Computed values

At the r²SCAN+SOC level, a Se substitutional on As (next to 2 Cu and 2 Ge) in monoclinic CuGe2As3 (Cm) (1 in 15) (remark: doubtful: it includes the strain energy of another functional's geometry) shows a substitution energy E_sub of 0.1 eV.
According to r²SCAN-L, hexagonal Y3CuAl3Ge2(10-10) (P-62m) (18.1 Å film) has a D(E) averaged from about 0.2 eV below to about 0.2 eV above EF of 0.406 states/eV per atom.
At the DFT-PBEsol level, a neutral La vacancy in La2Pt2Pd4B (I4/mmm) (36-atom cell) shows a D(E) averaged from about 0.4 eV below to about 0.4 eV above EF of 0.280 states/eV per atom.
At the DFT (r2SCAN) level, rhombohedral Cd3Zn4Te7 (R3m) shows a ΔEf of -0.5 eV atom⁻¹.
According to DFT (r2SCAN), a La substitutional on Sr in tetragonal SrNi2Si2N (I4/mmm) (1 in 5) has a D(E) averaged from about 0.4 eV below to about 0.4 eV above EF of 0.355 states/eV per atom.
According to MACE-MPA-0 (machine-learned potential), Ge substituting for In (6-fold site) in MgCdIn4O8 (C2/m) (1 in 8) has a substitution energy E_sub of 0.3 eV.
At the HSE12 level, a sheet of AuHS (Aem2) (1 layer) shows an electron affinity (EA) of 2.4 eV.
According to DFT (r2SCAN), a H substitutional on O (site 2 of 2) in a sheet of MoO2Cl2 (1 in 8) has an ionization potential of 6.5 eV.
At the hybrid DFT (HSE06) level, tetragonal Cs2CaI4 (I4/mmm) shows a calculated maximum bandgap in the neighbourhood of the Fermi energy of 4.791 eV and a calculated occupied-unoccupied gap of 4.791 eV.
According to DFT (LDA), a 2D sheet of monoclinic ScHf3Te8 (C2/m) (2 layers) (remark: doubtful) has an electron work function of 5.5 eV.
According to SG4, Hf substituting for Ta in TaCu2 (P6/mmm) (1 in 12) has a D(E) averaged from about 0.4 eV below to about 0.4 eV above EF of 0.316 states/eV per atom.
According to r²SCAN+rVV10, monoclinic Ge2Bi3SbTe8 (Pm) has a hole effective mass (harmonic mean over directions) of 0.143 m₀ and a mixing enthalpy with respect to R-3m GeBi2Te4 and R-3m GeSb2Te4 of 0.445 meV per atom.